Compound & Space group & System & Functional & Remark & Result \\
\hline
otherwise H-covered Si(001)-2×1 & - & band of the bend of GeH bonded to three Si (2 modes per cell) at the reacting site before the step I* + H* → HI(g) (at facing atoms of two dimer rows (Si-I and Ge-H)), 2.4 nm² cell & r2SCAN+rVV10 & - & intensity-weighted mean harmonic frequency 565 cm^-1; harmonic freq. (deuterated, H → D) 403 cm^-1 \\
the gas-phase dissociative ionization e⁻ + ZnH(SMe) → ZnH + SMe⁺ + 2 e⁻ & - & - & r2SCAN-D4//ωB97X-D3(BJ) & not checked against measurements & E$_{th}$ (thermochemical, 0 K) 12.34 eV \\
fully H-covered 4H-SiC(0001) with one adatom on each top Si site & - & reaction Si-H* + SiMe3(NMe2) → Si-SiMe3* + HNMe2 (SiMe3(NMe2) = (dimethylamino)trimethylsilane), 0.98 nm² cell & ωB97M-V//r2SCAN+rVV10 with a CCSD(T) cluster correction & r2SCAN+rVV10 missed its lab check on barriers; on the hexagonally stacked one of this polytype's two terraces & ΔE‡ relative to the separated reactants 2.27 eV \\
gas-phase reaction Ni(MeCp)(allyl) → Ni(allyl) + MeCp & - & - & a collision-limit estimate on r2SCAN-D4//PBE0-D3(BJ) & not checked against measurements & upper-bound log10 k(p→∞) at 200 °C, with k in s⁻¹ -23.5; upper-bound log10 k(p→∞) at 300 °C, with k in s⁻¹ -15.9; upper-bound log10 k(p→∞) at 400 °C, with k in s⁻¹ -10.5 \\
elementary step CH$_3$CH* + * → CH$_3$C* + H* on C54-TiSi$_2$(111) with Si termination & - & - & r2SCAN+rVV10//rev-vdW-DF2 & the same calculation in rev-vdW-DF2 missed its lab check & E$_a$ from the adsorbed reactant 0.64 eV \\
ZnTe & F-43m & Fe on Zn's site & r2SCAN+rVV10 & - & QTAIM charge of the Fe atom with the defect in the +1 charge state 0.85 e; QTAIM charge of the Fe atom with the defect in the 0 charge state 0.76 e; QTAIM charge of the Fe atom with the defect in the -1 charge state 0.47 e \\
aqueous conversion of [BiF2(OH)(H2O)2] (distorted square pyramidal, singlet) to [BiF2(OH)(H2O)3] (octahedral, singlet) & - & balanced by liquid water & PBE0-D3(BJ)/SMD//B3LYP-D4 with no outer waters & not checked against measurements & Gibbs energy change under standard-state conditions at 25 °C 10.6 kJ/mol \\
aqueous-phase silicon–nitrogen bond hydrolysis assisted by H$_3$PO$_4$ in silicon nitride modeled as the Si(NH$_2$)$_2$(OH)-NHSiH$_3$ cluster & - & 3 further explicit waters, etchant at 1 mol/L, associative path & LC-ωPBE-D3(BJ)/SMD//B3LYP-D4 & this method missed its lab check; the vibrations don't confirm a saddle & Gibbs free energy change at 25 °C from the separated reactants to transition state 1 (Si-O bond-forming step) 12.6 kJ/mol \\
gaseous AlBr3(SMe2) & - & name: tribromo(dimethyl sulfide)aluminium & ωB97X-D3(BJ) & - & energy of zero-point vibrations 2.244 eV \\
amorphous In-Ga-Zn oxide (In:Ga:Zn = 3:2:1) & - & 12 non-hydroxyl O atoms (those within 4 Å of the defect) at interstitial H (charge -1; as a hydroxyl; nearest metals Zn at 2.6 Å, Ga at 2.6 Å, In at 2.8 Å, Ga at 2.9 Å and Zn at 3.3 Å) & DFT (r2SCAN) & not checked against measurements; a learned potential made the glass; metals trap two of the electrons, and in HSE06 such forms are almost never as stable as charge +1; includes a lasting rearrangement of the glass; without the cell's charged background, about 0.2 eV higher per unit of positive charge & average initial-state O 1s core-level binding energy shift relative to the same atoms in the defect-free structure -0.07 eV \\
one Au atom on a free-standing graphene membrane with a F-terminated nanopore made by removing one six-membered ring, with 6 rim atoms bearing one F each & - & - & r2SCAN+rVV10 & not checked against measurements & permeation barrier across the sheet, referenced to the landing site 1.78 eV \\
SiO$_2$/GaN (polar faces) & - & Ga atom (bonded to 1 H at 1.54 Å and 3 O at 1.87 to 1.92 Å; bonded to the added H; 2.2 Å into the amorphous SiO2 from the interface at the N face (000-1) of GaN) at interstitial H (charge -1; 3.7 Å into the amorphous SiO2 from the interface at the N face (000-1) of GaN) in a stack & PBEsol ΔSCF on HSE06 geometries & atoms' shifts narrowly missed their lab check; one small model of the interface; includes this model's interface dipole & total Ga 2p BE shift minus its initial-state part (ref. mean line inside defect-free GaN) 0.98 eV \\
NbNiB & Cmcm & r2SCAN structure, axes c < a < b & LAK + Boltzmann transport with a constant mean free path & not checked against measurements & Δρ$_⊥$/ρ$_0$ (orbital, averaged over three axes, Bλ = 100 T·nm) 1.4 %; Δρ$_⊥$/ρ$_0$ (orbital, averaged over three axes, Bλ = 1000 T·nm) 47 %; orbital contribution to the longitudinal magnetoresistance at Bλ = 100 T nm, averaged over x, y and z 0.54 %; orbital contribution to the longitudinal magnetoresistance at Bλ = 1000 T nm, averaged over x, y and z 11 % \\
Si$_{28}$B$_{24}$N$_{54}$C$_8$H$_{10}$ model of amorphous SiBCN with 8 at.% hydrogen & - & one CH4 molecule & PBE0-D3(BJ) on r2SCAN+rVV10 geometries & not checked against measurements; the glass is a bond-switching model; for the intact gas, which may also react with the glass & median of E$_{TS}$ − E$_{gas}$ for permeation over 5 cells (TS: highest point of the easiest path through the glass, gas: free-gas reference state) 1.77 eV \\
Al(CH$_3$)Cl$_2$ on Al-terminated γ-TiAl(110) & - & - & rev-vdW-DF2 & - & smallest bond length between Al of the adsorbate and Ti of the surface 2.82 angstrom; nearest-neighbour distance from adsorbate Al to surface Al 2.91 angstrom; smallest bond length between Cl of the adsorbate and Al of the surface 2.34 angstrom; intra-adsorbate Al–C bond length 1.97 angstrom; intra-adsorbate C–H bond length 1.10 angstrom; intra-adsorbate Al–Cl bond length 2.41 angstrom \\
adlayer of NbCp on Si-terminated NbSi2(10-12) & - & 1.53 nm² cell & optB88-vdW//rev-vdW-DF2 & not checked against measurements; the program warned about an electronic state & integral formation energy per adsorbate at 5.2 nm⁻², Nb(s)/CH$_4$(g)/H$_2$(g) references 5.53 eV \\
appearance of Cl⁺ from gaseous GaCl$_2$(NH$_2$) under electron impact (co-products: GaCl(NH$_2$) + 2 e⁻) & - & - & r2SCAN-D4//ωB97X-D3(BJ) & not checked against measurements & E$_{th}$ (thermochemical, 0 K) 17.32 eV \\
a-SiO$_2$ (4.1 Si-CH$_3$/nm²) & - & C atom (in a molecule with no bond to the surface; bonded to 2 H, N and C; one of 4 alike) of intact adsorbed Zr(NEtMe)4, coverage 0.69 per nm² & HSE06 ΔSCF on r2SCAN+rVV10 geometries & not checked against measurements; one small patch, and a learned potential made the glass & core-level C 1s binding-energy shift (relative to C bonded to 2 H, N and C in gaseous Zr(NEtMe)4) -0.76 eV \\
CH$_3$ adsorbed on RhSi(011) (MnP type, b < a < c setting) with Si termination & - & - & detailed balance with unit sticking on rev-vdW-DF2 & this method missed its lab check on binding energies & log₁₀ of the desorption rate coefficient in s⁻¹ at 200 °C -10.8; log₁₀ of the desorption rate coefficient in s⁻¹ at 300 °C -6.2; log₁₀ of the desorption rate coefficient in s⁻¹ at 400 °C -3.0 \\
Mo & Im-3m, no. 229 & free-standing 1.78 nm thick (110) film, 8 atomic layers, with 7.1 F atoms/nm² adsorbed in an ordered layer on the top face, 300 K, current along [001] & DFT (r2SCAN) & not checked against measurements & Sharvin conductance per unit width 24.1 G₀/nm; conductance per unit cross-section in the ballistic limit 1.05 ×10¹⁵ S/m²; ballistic G/A as a fraction of the bulk value 0.850; σ/σ$_{bulk}$ in the constant relaxation time approximation with τ = τ$_{bulk}$ 0.669; ballistic conductance normalized to the clean-film value in the same crystallographic direction 0.780 \\
gaseous InH2(OEt)⁺ & - & doublet, cation of: ethoxodihydridoindium & ωB97X-D3(BJ) & - & energy of zero-point vibrations 2.171 eV \\
polar orthorhombic ZrO$_2$ (space group 29) with a cation-site Ti fraction of 12.5% & - & (001) film at 0% biaxial strain, one quasi-random Zr28Ti4O64 cell, single domain, axis 1 the long one and 3 along the polarization as counted from fluorite & DFT (LDA) & not checked against measurements & elastic stiffness C$_{44}$ 81 GPa; elastic stiffness C$_{55}$ 83 GPa; elastic stiffness C$_{66}$ 125 GPa \\
bare NiSi(010), in the setting Pnma, whose b is the shortest axis & - & surface Si atom (bonded to 4 Ni and Si, and to B of the adsorbate; 0.1 Å above the adsorbate-free surface's top heavy atom) beside reacted B2H6 (split into B2H5 (on Ni and Si) and H (on Si)), coverage 0.89 per nm² & r2SCAN ΔSCF on r2SCAN+rVV10 geometries & its lab check passed, but had no case like this; the thin slab distorts; the surface is metastable, as it has a lower form; other products may be lower & Si 2p3/2 XPS peak position on a Fermi-referenced binding-energy scale calibrated with one measured line 99.10 eV; silicon 2p3/2 core-electron binding energy shift (ΔCEBE) from the same level in the substrate -0.46 eV; ΔBE_initial(Si 2p3/2) vs. substrate peak -0.42 eV; Si 2p3/2 final-state shift vs. the substrate line -0.04 eV \\
amorphous indium gallium zinc oxide (In:Ga:Zn = 2:1:3 in atomic ratio) with interstitial oxygen & - & mean over sites, Fermi level at the conduction band minimum, against ½O2 & DFT (r2SCAN) & a learned potential made the glass; not checked against measurements, and a related check on crystals missed & defect formation energy, q = 0 0.64 eV; defect formation energy, q = -2 -0.56 eV \\